Relaxed structures from a DFT study of Be on Si's site at the C core of the basal 90° Shockley partial in SiC (P63mc)

They can include metastable forms and reference structures, such as a clean host or a free molecule. Learned potentials proposed many of the starting structures, and made any amorphous part.

The defect in the dipole's cell (BeC448Si447, charge +2), relaxed in r2SCAN:
896
Lattice="19.5527 -20.1928 -1.5565 17.7566 20.1928 1.5522 0 0 12.3107" pbc="T T T"
C 8.899 -5.51 -0.052
C 17.567 -17.965 -0.013
Si 19.362 -17.337 -0.009
C 19.447 -15.447 -0.01
Si 15.938 -14.791 -0.011
Si 21.237 -14.819 -0.012
C 15.969 -12.906 -0.01
C 21.28 -12.919 -0.013
Si 14.206 -12.273 -0.01
Si 19.51 -12.285 -0.011
Si 24.85 -12.31 -0.019
C 14.207 -10.405 -0.01
C 19.521 -10.395 -0.01
C 24.865 -10.399 -0.014
Si 12.432 -9.792 -0.01
Si 17.743 -9.765 -0.01
Si 23.083 -9.758 -0.012
Si 28.433 -9.769 -0.016
C 12.419 -7.925 -0.011
C 17.724 -7.874 -0.009
C 23.078 -7.846 -0.009
C 28.442 -7.837 -0.009
Si 8.889 -7.351 -0.031
Si 14.176 -7.285 -0.008
Si 19.491 -7.242 -0.008
Si 24.858 -7.206 -0.008
Si 30.235 -7.216 -0.016
C 14.141 -5.41 -0.003
C 19.442 -5.351 -0.006
C 24.832 -5.289 -0.003
C 30.26 -5.294 -0.02
Si 10.654 -4.893 -0.015
Si 5.417 -4.801 -0.023
Si 15.881 -4.751 -0.003
Si 21.204 -4.71 -0.008
Si 32.082 -4.699 -0.011
Si 26.62 -4.633 0.028
C 10.666 -3.064 -0.003
C 5.496 -2.914 -0.028
C 15.787 -2.859 0.005
C 21.094 -2.812 -0.01
C 32.159 -2.788 -0.016
Si 13.999 -2.26 0.006
Si 3.797 -2.235 0.007
Si 19.27 -2.2 -0.005
Si 24.654 -2.131 0.012
Si 30.374 -2.124 -0.027
C 13.792 -0.371 0.027
C 19.064 -0.313 -0.002
C 35.992 -0.304 -0.003
C 26.57 -2.689 0.082
C 4.051 -0.34 0.063
Si 5.934 0.242 0.111
Si 11.994 0.215 0.06
Si 27.193 0.55 0.339
Si 9.407 0.2 1.182
C 8.083 -3.024 1.371
Si 25.058 0.541 1.431
C 8.964 2.094 1.408
C 20.219 -17.978 1.531
Si 22.029 -17.357 1.531
C 22.112 -15.463 1.527
C 16.8 -15.432 1.528
Si 18.581 -14.804 1.527
Si 23.913 -14.849 1.519
C 13.324 -12.884 1.529
C 18.62 -12.912 1.527
C 23.95 -12.939 1.521
Si 16.856 -12.279 1.527
Si 22.176 -12.294 1.525
C 11.55 -10.412 1.529
C 16.861 -10.399 1.528
C 22.191 -10.394 1.527
C 27.539 -10.414 1.523
Si 9.775 -9.803 1.527
Si 15.086 -9.776 1.529
Si 20.408 -9.762 1.529
Si 25.76 -9.76 1.525
C 9.769 -7.943 1.517
C 15.069 -7.896 1.529
C 20.394 -7.862 1.531
C 25.763 -7.836 1.53
Si 11.535 -7.326 1.53
Si 16.828 -7.258 1.531
Si 22.168 -7.229 1.53
Si 27.549 -7.199 1.534
C 11.518 -5.468 1.535
C 6.262 -5.448 1.517
C 16.781 -5.373 1.534
C 22.123 -5.331 1.532
C 27.557 -5.274 1.545
Si 8.039 -4.872 1.461
Si 13.249 -4.79 1.532
Si 18.532 -4.728 1.534
Si 23.894 -4.683 1.533
Si 29.383 -4.669 1.533
C 2.888 -2.865 1.539
C 13.178 -2.9 1.544
C 18.424 -2.833 1.537
C 23.784 -2.783 1.534
C 29.45 -2.764 1.533
Si 6.382 -2.36 1.518
Si 11.402 -2.321 1.522
Si 16.619 -2.219 1.543
Si 21.943 -2.18 1.533
Si 33.111 -2.182 1.529
C 1.335 -0.315 1.548
C 21.705 -0.293 1.53
C 33.338 -0.285 1.509
Si 19.895 0.331 1.54
Si 35.153 0.34 1.529
Si 29.928 0.406 1.514
C 3.342 2.197 1.548
C 14.384 2.175 1.55
C 19.728 2.222 1.542
Si 5.173 2.799 1.54
Si 10.752 2.752 1.512
Si 16.154 2.821 1.546
Si 21.466 2.873 1.541
Si 31.858 2.902 1.543
C 5.242 4.698 1.534
C 10.686 4.655 1.53
C 16.068 4.711 1.543
C 21.397 4.754 1.545
C 31.918 4.78 1.543
Si 7.051 5.306 1.507
Si 12.468 5.311 1.539
Si 17.837 5.358 1.543
Si 28.425 5.466 1.547
C 7.074 7.227 1.526
C 12.443 7.222 1.541
C 17.799 7.252 1.543
C 23.12 7.288 1.547
C 28.425 7.323 1.544
Si 10.654 7.847 1.538
Si 16.013 7.869 1.543
Si 21.342 7.895 1.545
Si 26.651 7.924 1.548
C 10.658 9.767 1.542
C 16.008 9.765 1.544
C 21.331 9.771 1.543
C 26.645 9.78 1.54
Si 14.23 10.398 1.544
Si 19.56 10.401 1.544
Si 24.869 10.392 1.541
C 14.252 12.307 1.547
C 19.575 12.292 1.545
C 24.869 12.257 1.536
Si 16.043 12.927 1.547
Si 21.352 12.906 1.543
C 16.096 14.824 1.549
C 21.394 14.789 1.543
Si 17.894 15.45 1.549
Si 27.656 -2.113 1.595
C 11.155 -0.428 1.58
C 16.402 -0.332 1.559
Si 3.147 0.306 1.561
Si 14.576 0.281 1.58
C 30.08 2.289 1.555
C 24.917 2.382 1.552
Si 26.662 3.004 1.595
C 26.664 4.849 1.571
Si 23.144 5.413 1.55
C 18 17.349 1.555
Si 16.252 17.991 1.553
C 6.744 -0.52 1.743
C 28.151 -0.246 1.701
C 8.272 -0.521 2.454
Si 8.816 -2.358 2.908
C 8.884 -5.475 3.027
Si 24.684 -2.132 3.045
C 30.779 -0.254 3.02
C 24.412 -0.243 3.005
Si 7.935 2.72 2.965
C 7.949 4.64 3.024
C 17.565 -17.965 3.065
Si 19.36 -17.337 3.067
C 19.446 -15.447 3.066
Si 15.947 -14.779 3.068
Si 21.236 -14.819 3.064
C 15.974 -12.898 3.068
C 21.279 -12.919 3.064
Si 14.208 -12.274 3.069
Si 19.509 -12.286 3.066
Si 24.853 -12.315 3.058
C 14.208 -10.406 3.068
C 19.52 -10.396 3.068
C 24.867 -10.402 3.064
Si 12.434 -9.793 3.066
Si 17.742 -9.766 3.068
Si 23.084 -9.759 3.066
Si 28.433 -9.769 3.064
C 12.423 -7.929 3.063
C 17.724 -7.875 3.07
C 23.078 -7.847 3.069
C 28.442 -7.837 3.073
Si 8.887 -7.333 3.05
Si 14.178 -7.285 3.065
Si 19.491 -7.243 3.07
Si 24.859 -7.207 3.069
Si 30.235 -7.217 3.075
C 14.143 -5.41 3.066
C 19.441 -5.352 3.072
C 24.834 -5.292 3.069
C 30.262 -5.294 3.084
Si 5.416 -4.809 3.065
Si 10.626 -4.833 3.052
Si 15.881 -4.749 3.072
Si 21.203 -4.711 3.072
Si 32.087 -4.705 3.075
Si 26.622 -4.634 3.073
C 5.5 -2.931 3.072
C 10.584 -2.939 3.057
C 15.782 -2.855 3.078
C 21.09 -2.815 3.072
C 32.174 -2.802 3.079
C 26.574 -2.693 3.072
Si 13.989 -2.253 3.084
Si 3.788 -2.245 3.077
Si 19.27 -2.201 3.076
Si 30.401 -2.131 3.071
C 13.709 -0.369 3.134
C 3.965 -0.345 3.105
C 19.06 -0.315 3.076
C 35.988 -0.303 3.074
Si 5.761 0.242 3.128
Si 0.494 0.324 3.088
Si 17.251 0.311 3.087
Si 22.546 0.366 3.052
Si 32.553 0.371 3.059
C 6.058 2.133 3.062
C 11.661 2.114 3.084
C 17.073 2.204 3.083
C 22.356 2.25 3.081
C 32.7 2.256 3.078
C 27.524 2.374 3.142
Si 13.452 2.778 3.089
Si 18.824 2.847 3.08
Si 24.067 2.94 3.102
Si 34.482 2.876 3.077
Si 29.277 3.004 3.088
C 13.376 4.677 3.08
C 18.742 4.732 3.082
C 24.031 4.804 3.099
C 29.297 4.849 3.082
Si 9.757 5.273 3.063
Si 15.156 5.333 3.082
Si 20.498 5.38 3.083
Si 31.069 5.44 3.082
Si 25.78 5.455 3.105
C 9.756 7.202 3.075
C 15.122 7.237 3.082
C 20.465 7.267 3.083
C 25.77 7.315 3.091
Si 7.977 7.856 3.07
Si 13.333 7.855 3.082
Si 18.683 7.882 3.083
Si 23.994 7.913 3.086
Si 29.31 7.923 3.083
C 13.332 9.763 3.084
C 18.674 9.768 3.083
C 23.985 9.777 3.081
Si 11.554 10.411 3.082
Si 16.9 10.399 3.083
Si 22.213 10.399 3.082
C 11.569 12.338 3.085
C 16.921 12.298 3.085
C 22.22 12.277 3.081
Si 13.368 12.944 3.085
Si 18.703 12.92 3.085
Si 23.995 12.878 3.074
C 13.411 14.849 3.086
C 18.756 14.811 3.087
Si 20.544 15.432 3.084
Si 15.223 15.463 3.088
C 15.322 17.365 3.089
Si 18.911 17.98 3.093
Si 11.832 0.212 3.172
Si 27.851 0.573 3.416
Si 8.338 0.216 4.26
C 8.067 -2.993 4.503
Si 29.988 0.543 4.501
C 8.784 2.081 4.5
C 20.217 -17.977 4.605
Si 22.025 -17.353 4.606
C 22.11 -15.461 4.602
C 16.799 -15.434 4.606
Si 18.581 -14.806 4.607
Si 23.911 -14.846 4.595
C 13.321 -12.889 4.608
C 18.62 -12.913 4.606
C 23.949 -12.938 4.596
Si 16.856 -12.279 4.607
Si 22.175 -12.294 4.602
C 11.549 -10.409 4.605
C 16.861 -10.398 4.608
C 22.191 -10.394 4.605
C 27.538 -10.416 4.6
Si 9.774 -9.798 4.603
Si 15.086 -9.774 4.606
Si 20.409 -9.761 4.606
Si 25.76 -9.76 4.603
C 9.768 -7.936 4.592
C 15.067 -7.893 4.606
C 20.396 -7.86 4.608
C 25.762 -7.835 4.608
Si 11.534 -7.322 4.593
Si 16.827 -7.257 4.608
Si 22.171 -7.226 4.608
Si 27.544 -7.191 4.612
C 11.518 -5.461 4.583
C 6.263 -5.444 4.603
C 16.779 -5.373 4.611
C 22.13 -5.326 4.61
C 27.535 -5.25 4.623
Si 8.031 -4.854 4.562
Si 13.258 -4.803 4.605
Si 18.531 -4.728 4.611
Si 23.905 -4.677 4.608
Si 29.339 -4.621 4.609
C 2.893 -2.859 4.621
C 13.198 -2.924 4.611
C 18.42 -2.834 4.614
C 23.818 -2.767 4.601
C 29.334 -2.638 4.606
Si 11.432 -2.377 4.622
Si 6.386 -2.293 4.606
Si 16.617 -2.22 4.618
Si 21.955 -2.179 4.606
Si 33.123 -2.182 4.609
C 1.34 -0.315 4.636
C 16.412 -0.333 4.625
C 21.711 -0.294 4.588
C 33.344 -0.286 4.606
Si 14.597 0.281 4.639
Si 19.895 0.332 4.608
Si 35.153 0.34 4.615
Si 25.114 0.399 4.591
C 3.35 2.193 4.628
C 14.396 2.175 4.624
C 19.724 2.222 4.618
C 24.958 2.288 4.629
C 30.13 2.384 4.622
Si 10.68 2.677 4.596
Si 5.184 2.788 4.615
Si 16.16 2.823 4.622
Si 21.461 2.873 4.618
Si 31.891 2.942 4.62
C 10.651 4.611 4.61
C 5.247 4.689 4.613
C 16.071 4.712 4.621
C 21.395 4.755 4.622
C 26.662 4.836 4.646
C 31.935 4.806 4.62
Si 7.058 5.288 4.586
Si 12.45 5.289 4.616
Si 17.838 5.358 4.621
Si 23.138 5.425 4.627
Si 28.424 5.455 4.63
C 7.078 7.216 4.605
C 12.434 7.209 4.618
C 17.8 7.253 4.622
C 23.117 7.295 4.625
C 28.425 7.317 4.624
Si 10.651 7.846 4.615
Si 16.013 7.869 4.621
Si 21.339 7.898 4.623
Si 26.651 7.924 4.627
C 10.657 9.766 4.619
C 16.008 9.765 4.622
C 21.33 9.773 4.622
C 26.645 9.78 4.619
Si 14.231 10.399 4.622
Si 19.559 10.401 4.622
Si 24.87 10.395 4.619
C 14.252 12.309 4.624
C 19.574 12.291 4.623
C 24.87 12.264 4.615
Si 16.043 12.928 4.624
Si 21.351 12.905 4.621
C 16.096 14.825 4.626
C 21.393 14.786 4.622
Si 17.895 15.451 4.627
C 18.001 17.351 4.632
Si 16.25 17.992 4.63
Si 27.39 -2.084 4.663
C 6.593 -0.395 4.674
Si 3.154 0.304 4.651
Si 26.663 2.985 4.669
C 11.055 -0.542 4.807
C 26.896 -0.238 4.766
C 9.526 -0.555 5.434
Si 8.995 -2.39 5.987
C 17.568 -17.965 6.142
Si 19.363 -17.338 6.146
C 19.448 -15.448 6.145
Si 15.938 -14.791 6.145
Si 21.238 -14.82 6.143
C 15.969 -12.905 6.145
C 21.28 -12.92 6.142
Si 14.206 -12.272 6.145
Si 19.51 -12.286 6.144
Si 24.85 -12.312 6.135
C 14.206 -10.404 6.144
C 19.521 -10.396 6.145
C 24.865 -10.401 6.141
Si 12.432 -9.79 6.142
Si 17.743 -9.765 6.146
Si 23.083 -9.758 6.144
Si 28.433 -9.77 6.139
C 12.418 -7.922 6.136
C 17.724 -7.874 6.147
C 23.078 -7.846 6.147
C 28.443 -7.838 6.146
Si 8.887 -7.333 6.13
Si 14.176 -7.284 6.145
Si 19.491 -7.242 6.147
Si 24.858 -7.206 6.147
Si 30.235 -7.216 6.139
C 8.896 -5.48 6.105
C 14.14 -5.409 6.148
C 19.442 -5.351 6.149
C 30.26 -5.294 6.135
Si 10.659 -4.888 6.139
Si 5.426 -4.785 6.144
Si 21.204 -4.71 6.148
Si 32.082 -4.699 6.144
C 10.672 -3.06 6.141
C 21.093 -2.812 6.146
C 32.159 -2.788 6.14
Si 30.374 -2.124 6.128
C 24.27 -0.26 6.109
C 30.638 -0.226 6.084
Si 22.497 0.362 6.137
Si 32.503 0.375 6.128
C 11.677 2.101 6.147
Si 7.923 2.709 6.08
C 7.95 4.63 6.129
Si 9.754 5.269 6.143
Si 7.976 7.856 6.147
C 24.832 -5.29 6.152
Si 15.881 -4.751 6.15
Si 26.62 -4.633 6.183
C 5.512 -2.884 6.155
C 15.784 -2.86 6.157
C 26.57 -2.689 6.238
Si 13.994 -2.265 6.162
Si 3.792 -2.232 6.166
Si 19.269 -2.2 6.152
Si 24.654 -2.131 6.167
C 13.792 -0.375 6.185
C 4.016 -0.335 6.209
C 19.063 -0.313 6.155
C 35.991 -0.304 6.151
Si 12.002 0.202 6.22
Si 0.486 0.326 6.165
Si 5.85 0.257 6.213
Si 17.242 0.31 6.167
C 6.067 2.141 6.178
C 17.07 2.203 6.163
C 22.35 2.25 6.154
C 32.692 2.256 6.156
C 27.513 2.357 6.219
Si 13.462 2.784 6.155
Si 18.824 2.844 6.16
Si 24.065 2.943 6.151
Si 34.479 2.873 6.158
Si 29.269 2.96 6.176
C 13.377 4.678 6.156
C 18.742 4.731 6.16
C 24.03 4.805 6.16
C 29.291 4.822 6.168
Si 15.157 5.334 6.158
Si 20.498 5.38 6.162
Si 31.063 5.432 6.161
Si 25.78 5.453 6.178
C 9.755 7.199 6.153
C 15.122 7.236 6.159
C 20.465 7.267 6.162
C 25.77 7.314 6.167
Si 13.332 7.852 6.157
Si 18.683 7.882 6.161
Si 23.994 7.914 6.164
Si 29.31 7.926 6.16
C 13.333 9.759 6.159
C 18.675 9.769 6.162
C 23.986 9.779 6.16
Si 11.555 10.406 6.159
Si 16.9 10.399 6.161
Si 22.214 10.401 6.16
C 11.575 12.327 6.163
C 16.921 12.299 6.163
C 22.222 12.28 6.16
Si 13.37 12.942 6.164
Si 18.704 12.922 6.163
Si 23.996 12.881 6.157
C 13.417 14.845 6.167
C 18.757 14.814 6.165
Si 20.546 15.436 6.164
Si 15.226 15.462 6.166
C 15.329 17.364 6.169
Si 18.911 17.98 6.174
Si 27.193 0.55 6.494
Si 9.455 0.158 7.213
Si 8.065 -4.804 7.631
C 8.141 -2.916 7.564
Si 25.059 0.541 7.586
C 8.928 2.062 7.584
C 20.219 -17.978 7.688
Si 22.027 -17.356 7.692
C 22.111 -15.463 7.684
C 16.801 -15.432 7.683
Si 18.581 -14.805 7.683
Si 23.912 -14.846 7.678
C 13.324 -12.883 7.684
C 18.621 -12.912 7.682
C 23.949 -12.937 7.677
Si 16.856 -12.279 7.683
Si 22.175 -12.294 7.681
C 11.55 -10.41 7.683
C 16.861 -10.399 7.683
C 22.19 -10.394 7.683
C 27.539 -10.414 7.678
Si 9.774 -9.799 7.681
Si 15.086 -9.775 7.684
Si 20.408 -9.762 7.684
Si 25.76 -9.76 7.68
C 9.769 -7.939 7.67
C 15.067 -7.895 7.683
C 20.394 -7.862 7.686
C 25.763 -7.836 7.685
Si 11.537 -7.33 7.681
Si 16.827 -7.257 7.686
Si 22.168 -7.229 7.686
Si 27.549 -7.199 7.689
C 11.524 -5.481 7.681
C 6.284 -5.417 7.676
C 16.779 -5.373 7.689
C 22.123 -5.331 7.688
C 27.557 -5.274 7.7
Si 13.248 -4.79 7.687
Si 18.53 -4.728 7.689
Si 23.894 -4.684 7.689
Si 29.383 -4.669 7.688
C 2.889 -2.859 7.697
C 13.174 -2.901 7.693
C 18.421 -2.833 7.691
C 23.784 -2.783 7.69
C 29.45 -2.764 7.688
Si 11.371 -2.358 7.716
Si 6.441 -2.334 7.698
Si 16.614 -2.221 7.699
Si 21.943 -2.18 7.688
Si 33.111 -2.182 7.684
C 11.133 -0.453 7.747
C 1.327 -0.313 7.704
C 16.399 -0.334 7.715
C 21.706 -0.294 7.685
C 33.34 -0.285 7.665
Si 3.128 0.312 7.718
Si 14.573 0.277 7.742
Si 19.895 0.331 7.695
Si 35.154 0.34 7.685
Si 29.928 0.406 7.669
C 3.335 2.2 7.704
C 14.383 2.171 7.706
C 19.728 2.222 7.698
C 30.081 2.289 7.71
C 24.917 2.382 7.707
Si 10.755 2.728 7.686
Si 5.159 2.806 7.7
Si 16.153 2.819 7.701
Si 21.466 2.873 7.697
Si 31.858 2.902 7.698
C 10.672 4.635 7.687
C 5.238 4.701 7.689
C 16.067 4.71 7.698
C 21.397 4.754 7.701
C 26.664 4.849 7.726
C 31.918 4.78 7.698
Si 7.048 5.305 7.664
Si 12.464 5.301 7.695
Si 17.836 5.357 7.699
Si 23.144 5.414 7.706
Si 28.425 5.466 7.703
C 7.074 7.225 7.682
C 12.438 7.215 7.696
C 17.798 7.252 7.699
C 23.12 7.289 7.703
C 28.425 7.324 7.699
Si 10.651 7.844 7.693
Si 16.012 7.868 7.699
Si 21.342 7.897 7.701
Si 26.651 7.926 7.704
C 10.657 9.765 7.697
C 16.008 9.764 7.7
C 21.333 9.775 7.7
C 26.644 9.782 7.696
Si 14.23 10.397 7.7
Si 19.562 10.404 7.7
Si 24.87 10.397 7.698
C 14.252 12.307 7.702
C 19.579 12.296 7.701
C 24.871 12.265 7.694
Si 16.043 12.928 7.702
Si 21.357 12.913 7.699
C 16.096 14.825 7.705
C 21.402 14.799 7.701
Si 17.894 15.451 7.705
C 18 17.35 7.71
Si 16.251 17.991 7.708
Si 27.656 -2.113 7.75
Si 26.663 3.004 7.75
C 6.68 -0.384 7.882
C 28.151 -0.246 7.856
C 8.048 -0.196 8.332
Si 7.91 2.725 9.145
C 17.564 -17.964 9.221
Si 19.36 -17.337 9.225
C 19.445 -15.447 9.222
Si 15.948 -14.779 9.223
Si 21.235 -14.818 9.222
C 15.975 -12.899 9.223
C 21.279 -12.918 9.22
Si 14.208 -12.274 9.224
Si 19.509 -12.285 9.222
Si 24.851 -12.312 9.214
C 14.208 -10.406 9.223
C 19.52 -10.395 9.223
C 24.866 -10.401 9.219
Si 12.434 -9.794 9.221
Si 17.742 -9.766 9.223
Si 23.084 -9.758 9.222
Si 28.433 -9.769 9.22
C 12.423 -7.932 9.218
C 17.723 -7.875 9.225
C 23.078 -7.846 9.224
C 28.442 -7.837 9.229
Si 8.889 -7.325 9.203
Si 14.176 -7.285 9.221
Si 19.49 -7.243 9.225
Si 24.859 -7.207 9.224
Si 30.235 -7.216 9.231
C 8.896 -5.469 9.185
C 14.14 -5.411 9.223
C 19.44 -5.352 9.228
C 24.834 -5.292 9.225
C 30.262 -5.294 9.239
Si 5.427 -4.791 9.219
Si 10.658 -4.845 9.219
Si 15.878 -4.749 9.228
Si 21.202 -4.711 9.227
Si 32.087 -4.705 9.23
Si 26.622 -4.634 9.228
C 10.639 -3.009 9.236
C 5.512 -2.896 9.218
C 15.777 -2.856 9.234
Be 8.927 -2.773 9.159
C 21.089 -2.815 9.227
C 32.174 -2.802 9.235
C 26.575 -2.693 9.227
Si 13.978 -2.26 9.242
Si 3.788 -2.236 9.236
Si 19.268 -2.202 9.231
Si 24.684 -2.132 9.2
Si 30.402 -2.13 9.227
C 19.06 -0.315 9.231
C 30.78 -0.254 9.175
C 35.988 -0.303 9.232
C 24.412 -0.243 9.16
Si 0.493 0.325 9.249
Si 17.25 0.31 9.243
Si 22.546 0.366 9.208
Si 32.554 0.371 9.214
C 11.66 2.102 9.244
C 6.034 2.153 9.233
C 17.074 2.203 9.238
C 22.357 2.25 9.236
C 32.7 2.256 9.233
Si 13.453 2.772 9.246
Si 18.825 2.846 9.235
Si 34.482 2.876 9.233
Si 29.277 3.004 9.243
C 7.943 4.639 9.183
C 13.373 4.672 9.236
C 18.742 4.732 9.237
C 29.297 4.849 9.237
Si 9.751 5.269 9.223
Si 15.154 5.331 9.238
Si 20.498 5.381 9.238
Si 31.069 5.441 9.237
C 9.755 7.199 9.23
C 15.12 7.235 9.237
C 20.464 7.267 9.238
C 25.77 7.316 9.245
Si 7.976 7.857 9.225
Si 13.331 7.853 9.237
Si 18.683 7.883 9.238
Si 23.994 7.915 9.241
Si 29.31 7.925 9.238
C 13.332 9.761 9.238
C 18.675 9.77 9.238
C 23.987 9.779 9.236
Si 11.553 10.41 9.237
Si 16.901 10.4 9.238
Si 22.217 10.406 9.237
C 11.569 12.338 9.24
C 16.922 12.3 9.24
C 22.229 12.29 9.237
Si 13.368 12.944 9.24
Si 18.705 12.923 9.24
Si 24.007 12.897 9.233
C 13.411 14.849 9.241
C 18.758 14.814 9.242
Si 20.545 15.438 9.241
Si 15.223 15.463 9.243
C 15.322 17.366 9.244
Si 18.908 17.982 9.25
C 13.695 -0.374 9.291
C 3.939 -0.337 9.266
Si 11.809 0.195 9.344
Si 5.703 0.275 9.331
C 27.524 2.374 9.297
Si 24.067 2.94 9.257
C 24.031 4.804 9.254
Si 25.78 5.455 9.26
Si 27.851 0.573 9.571
Si 8.325 0.207 10.438
C 9.77 -7.944 10.742
Si 8.033 -4.851 10.728
C 8.075 -3.02 10.674
C 21.712 -0.294 10.743
Si 25.114 0.399 10.747
Si 29.988 0.543 10.656
C 8.786 2.074 10.651
Si 7.055 5.296 10.747
C 20.217 -17.976 10.763
Si 22.025 -17.353 10.767
C 22.11 -15.46 10.759
C 16.799 -15.434 10.761
Si 18.58 -14.805 10.762
Si 23.911 -14.843 10.754
C 13.322 -12.889 10.763
C 18.62 -12.912 10.761
C 23.949 -12.935 10.754
Si 16.856 -12.279 10.763
Si 22.175 -12.293 10.758
C 11.551 -10.411 10.761
C 16.86 -10.398 10.763
C 22.19 -10.393 10.76
C 27.538 -10.414 10.755
Si 9.775 -9.802 10.755
Si 15.085 -9.774 10.762
Si 20.409 -9.761 10.762
Si 25.76 -9.759 10.758
C 15.066 -7.893 10.762
C 20.395 -7.86 10.763
C 25.761 -7.834 10.763
Si 11.537 -7.331 10.753
Si 16.826 -7.257 10.764
Si 22.171 -7.226 10.763
Si 27.544 -7.19 10.768
C 6.262 -5.452 10.751
C 11.527 -5.482 10.755
C 16.778 -5.372 10.766
C 22.13 -5.326 10.765
C 27.535 -5.25 10.779
Si 13.258 -4.802 10.766
Si 18.53 -4.728 10.767
Si 23.905 -4.676 10.763
Si 29.339 -4.621 10.765
C 2.892 -2.857 10.774
C 13.202 -2.924 10.781
C 18.419 -2.834 10.769
C 23.818 -2.767 10.756
C 29.334 -2.638 10.761
Si 11.418 -2.398 10.767
Si 6.426 -2.308 10.751
Si 16.614 -2.221 10.773
Si 21.955 -2.179 10.761
Si 33.123 -2.182 10.765
Si 27.39 -2.084 10.818
C 6.595 -0.398 10.816
C 1.341 -0.314 10.798
C 16.41 -0.334 10.778
C 33.344 -0.286 10.762
Si 3.158 0.305 10.828
Si 14.594 0.279 10.793
Si 19.895 0.331 10.763
Si 35.153 0.34 10.772
C 3.35 2.195 10.792
C 14.399 2.174 10.778
C 19.724 2.221 10.773
C 24.958 2.288 10.785
C 30.13 2.384 10.777
Si 10.683 2.675 10.755
Si 5.182 2.798 10.792
Si 16.161 2.822 10.776
Si 21.461 2.873 10.773
Si 31.891 2.942 10.775
Si 26.663 2.985 10.824
C 10.65 4.61 10.765
C 5.244 4.697 10.774
C 16.072 4.712 10.775
C 21.395 4.755 10.777
C 26.662 4.837 10.801
C 31.935 4.806 10.775
Si 12.45 5.288 10.772
Si 17.838 5.359 10.775
Si 23.138 5.425 10.782
Si 28.425 5.456 10.786
C 7.076 7.221 10.76
C 12.434 7.209 10.774
C 17.8 7.253 10.776
C 23.117 7.295 10.779
C 28.425 7.317 10.779
Si 10.651 7.847 10.77
Si 16.013 7.869 10.775
Si 21.34 7.899 10.777
Si 26.651 7.923 10.781
C 10.657 9.767 10.774
C 16.008 9.765 10.776
C 21.331 9.776 10.775
C 26.645 9.779 10.772
Si 14.231 10.4 10.776
Si 19.561 10.404 10.777
Si 24.871 10.397 10.773
C 14.252 12.309 10.778
C 19.578 12.295 10.778
C 24.873 12.266 10.769
Si 16.043 12.929 10.779
Si 21.356 12.912 10.777
C 16.096 14.826 10.781
C 21.401 14.798 10.777
Si 17.895 15.452 10.782
C 18 17.353 10.787
Si 16.249 17.992 10.786
C 26.896 -0.238 10.921
C 11.031 -0.552 10.981
C 9.494 -0.563 11.634
Si 8.983 -2.406 12.108
C 30.638 -0.226 12.239
Si 7.946 2.72 12.247
C 24.27 -0.26 12.264
Si 0.487 0.326 12.325
Si 17.243 0.31 12.321
Si 22.497 0.362 12.292
Si 32.502 0.375 12.284
C 6.09 2.142 12.334
C 11.688 2.112 12.295
C 17.071 2.203 12.318
C 22.35 2.25 12.31
C 32.691 2.256 12.311
Si 13.465 2.788 12.308
Si 18.824 2.844 12.315
Si 24.064 2.943 12.307
Si 34.478 2.873 12.313
Si 29.269 2.96 12.331
C 7.952 4.642 12.279
C 13.381 4.683 12.311
C 18.742 4.731 12.315
C 24.03 4.805 12.315
C 29.291 4.822 12.323
Si 9.756 5.277 12.3
Si 15.159 5.336 12.312
Si 20.498 5.38 12.316
Si 31.063 5.432 12.316
Si 25.78 5.453 12.333
C 9.757 7.205 12.307
C 15.124 7.238 12.314
C 20.465 7.267 12.316
C 25.77 7.314 12.322
Si 7.976 7.859 12.302
Si 13.334 7.854 12.311
Si 18.683 7.882 12.315
Si 23.994 7.913 12.318
Si 29.311 7.925 12.316
C 13.334 9.761 12.313
C 18.675 9.769 12.315
C 23.986 9.777 12.313
Si 11.556 10.407 12.314
Si 16.9 10.4 12.316
Si 22.214 10.4 12.314
C 11.575 12.327 12.318
C 16.921 12.3 12.317
C 22.221 12.278 12.314
Si 13.37 12.942 12.319
Si 18.704 12.922 12.317
Si 23.996 12.878 12.308
C 13.417 14.846 12.322
C 18.757 14.814 12.319
Si 20.546 15.437 12.319
Si 15.226 15.462 12.321
C 15.328 17.364 12.325
Si 18.911 17.981 12.33
C 27.513 2.357 12.374
